Calculated properties

crystal & symmetry & method & result \\
\hline
CaCu2Ga2 & P4/nmm, No. 129 & r²SCAN & interband ε2 (3 eV) 4.6; interband ε2 (5 eV) 6.4 \\
CuZn5 & Amm2, No. 38 & r²SCAN & interband ε2 (0.5 eV) 59; interband ε2 (0.75 eV) 18; interband ε2 (1 eV) 7.1; interband ε2 (1.25 eV) 5.8; interband ε2 (1.5 eV) 14; interband ε2 (2 eV) 44 \\
AlHf3Ir2NiZn2 & Amm2, No. 38 & r²SCAN & interband ε2 (0.5 eV) 103; interband ε2 (0.75 eV) 63; interband ε2 (1 eV) 30; interband ε2 (1.25 eV) 20; interband ε2 (1.5 eV) 23; interband ε2 (2 eV) 18 \\
C36 NbZn2 & P63/mmc & r²SCAN & interband ε2 (3 eV) 15; interband ε2 (5 eV) 6.7 \\
Zr2Ir3Si4 & Cmce & r²SCAN & interband ε2 (0.5 eV) 49; interband ε2 (0.75 eV) 35; interband ε2 (1 eV) 31; interband ε2 (1.25 eV) 25; interband ε2 (1.5 eV) 24; interband ε2 (2 eV) 18 \\
Au9La3Sn2 & Immm, No. 71 & r²SCAN & interband ε2 (0.5 eV) 93; interband ε2 (0.75 eV) 73; interband ε2 (1 eV) 52; interband ε2 (1.25 eV) 36; interband ε2 (1.5 eV) 25; interband ε2 (2 eV) 16 \\
Ag3Ca2Mg & P-3m1, No. 164 & r²SCAN & interband ε2 (0.5 eV) 115; interband ε2 (0.75 eV) 52; interband ε2 (1 eV) 30; interband ε2 (1.25 eV) 19; interband ε2 (1.5 eV) 11; interband ε2 (2 eV) 4.7 \\
Cu2Ga3Y3 & Cmcm, No. 63 & r²SCAN & interband ε2 (0.5 eV) 51; interband ε2 (0.75 eV) 46; interband ε2 (1 eV) 39; interband ε2 (1.25 eV) 30; interband ε2 (1.5 eV) 23; interband ε2 (2 eV) 13 \\
PdCu2Au & P4/mmm & r²SCAN & interband ε2 (0.5 eV) 41; interband ε2 (0.75 eV) 15; interband ε2 (1 eV) 17; interband ε2 (1.25 eV) 28; interband ε2 (1.5 eV) 24; interband ε2 (2 eV) 16 \\
Ni6Zn6Zr & Immm, No. 71 & r²SCAN & interband ε2 (0.5 eV) 116; interband ε2 (0.75 eV) 58; interband ε2 (1 eV) 51; interband ε2 (1.25 eV) 39; interband ε2 (1.5 eV) 34; interband ε2 (2 eV) 17 \\
Au4Cu2Pd3 & C2/m, No. 12 & r²SCAN & interband ε2 (0.5 eV) 30; interband ε2 (0.75 eV) 16; interband ε2 (1 eV) 20; interband ε2 (1.25 eV) 22; interband ε2 (1.5 eV) 21; interband ε2 (2 eV) 15 \\
CaNiP2 & I-4m2, No. 119 & r²SCAN & interband ε2 (0.5 eV) 24; interband ε2 (0.75 eV) 34; interband ε2 (1 eV) 14; interband ε2 (1.25 eV) 11; interband ε2 (1.5 eV) 11; interband ε2 (2 eV) 6.4 \\
AlHf2Zn2 & P4/mbm, No. 127 & r²SCAN & interband ε2 (0.5 eV) 48; interband ε2 (0.75 eV) 23; interband ε2 (1 eV) 24; interband ε2 (1.25 eV) 31; interband ε2 (1.5 eV) 30; interband ε2 (2 eV) 20 \\
Ba2IrO6Th & Fm-3m, No. 225 & r²SCAN & interband ε2 (3 eV) 1.0; interband ε2 (5 eV) 1.8 \\
Y2Ru2In & P4/mbm & r²SCAN & interband ε2 (3 eV) 19; interband ε2 (5 eV) 5.9 \\
GeS3Te4Y8 & R-3m, No. 166 & r2SCAN+rVV10 & interband ε2 (3 eV) 6.1; interband ε2 (5 eV) 7.9 \\
Ga5Mg7 & C2/m, No. 12 & r²SCAN & interband ε2 (3 eV) 6.2; interband ε2 (5 eV) 1.3 \\
CrMo & Pm-3m, No. 221 & r²SCAN & interband ε2 (0.5 eV) 20; interband ε2 (0.75 eV) 23; interband ε2 (1 eV) 23; interband ε2 (1.25 eV) 34; interband ε2 (1.5 eV) 51; interband ε2 (2 eV) 36 \\
Sr5Ca2Sn3N2 & Cmmm & r²SCAN & interband ε2 (0.5 eV) 8.5; interband ε2 (0.75 eV) 3.6; interband ε2 (1 eV) 4.9; interband ε2 (1.25 eV) 10; interband ε2 (1.5 eV) 13; interband ε2 (2 eV) 11 \\
CrMnRhZn & F-43m, No. 216 & r²SCAN & interband ε2 (0.5 eV) 45; interband ε2 (0.75 eV) 37; interband ε2 (1 eV) 27; interband ε2 (1.25 eV) 24; interband ε2 (1.5 eV) 24; interband ε2 (2 eV) 17 \\
CuNiSe4 & C2/m, No. 12 & r²SCAN & interband ε2 (0.5 eV) 61; interband ε2 (0.75 eV) 69; interband ε2 (1 eV) 61; interband ε2 (1.25 eV) 42; interband ε2 (1.5 eV) 31; interband ε2 (2 eV) 19 \\
Ba2Mg3Ag & R-3m & r²SCAN & interband ε2 (3 eV) 5.2; interband ε2 (5 eV) 2.7 \\
MgRhP & P-62m & r²SCAN & interband ε2 (3 eV) 12; interband ε2 (5 eV) 8.1 \\
NiPd2Te2 & Ibam & r²SCAN & interband ε2 (0.5 eV) 81; interband ε2 (0.75 eV) 45; interband ε2 (1 eV) 40; interband ε2 (1.25 eV) 28; interband ε2 (1.5 eV) 22; interband ε2 (2 eV) 18 \\